Calculated properties

- AlH(CH3) on RuAl(100) with Al termination and an Ru precoverage of 22.3 per nm², in-plane cell area 1.07 nm²: rev-vdW-DF2 (remark: a bond is so stretched that an adsorbate may be little more than its pieces; the program warned about an electronic state; the layer is metastable) shortest bond from adsorbate Al to surface Ru 2.51 Å, shortest bond from adsorbate C to surface Ru 2.18 Å, shortest bond from adsorbate H to surface Ru 1.65 Å, Al-C bond length within the adsorbate 2.28 Å, longest C-H bond length within the adsorbate 1.13 Å